Calculated properties

Crystal & Case & Theory & Remark & Fermi level above the valence band edge [eV] & Rise of the absorption edge [eV] & Optical effective mass of the electrons [m_e] & Unscreened plasma energy [eV] \\
\hline
heavily doped InGaZnO$_4$ (R3m) in which 1.4×10²¹ titanium atoms per cm³ replace 11.1% of the gallium atoms & non-SOC calculation, crystal with distinct Ga and Zn layers, ordered array of charge-neutral dopants, undoped lattice constants from r2SCAN & DFT (r2SCAN) & the same calculation in HSE06 missed its lab check & 3.122 & 1.385 & 0.559 & 1.83 \\